Computed values

HSE06 predicts that an isolated sheet of SbAlSe2Te (on the lattice of SbScSe2Te) (remark: doubtful) has an electron affinity of 4.23 eV.
PBEsol gives Hf3Zr4C2N5 (I4mm) (+0.8% biaxial strain in the (001) plane) a calculated band gap of 0.00 eV.
revPBE+D3(BJ) predicts that an isolated sheet of ordered InSe0.5S0.5 has an energy of formation of -0.47 eV/atom.
SevenNet-0 (machine-learned potential) predicts that Ag2CuSn (P3m1) has a volume of 18.7 Å³/atom.
SevenNet-l3i5 (machine-learned potential) predicts that Hf2ZrNbO8 (Pmm2) (-1.5% biaxial strain in the (001) plane) has a volume of 11.2 Å³/atom.
SevenNet-l3i5 (machine-learned potential) predicts that Pt2GeSi (Pmn21) (-1% biaxial strain in the (010) plane) has a volume of 16.1 Å³/atom.
HSE06 gives Pb2SnTiO6 (P4mm) a calculated band gap of 3.48 eV.
PBE predicts that CoPtCu (P3m1) has a net moment of 0.65 μB/atom.
SevenNet-l3i5 (machine-learned potential) gives ordered In0.625Sc0.375N (P222) a bulk modulus of 126 GPa.
r2SCAN predicts that KLaSn2O6 (P4/mmm) (remark: doubtful) has a hole mass (harmonic mean over directions) of 2.028 m_e.
PBE predicts that ScTaGe2Te2 (P4mm) has a volume of 21.3 Å³/atom.
GW (G₀W₀@PBE) gives rock-salt MgS (+0.75% biaxial strain in the (111) plane) a calculated smallest direct gap of 5.106 eV.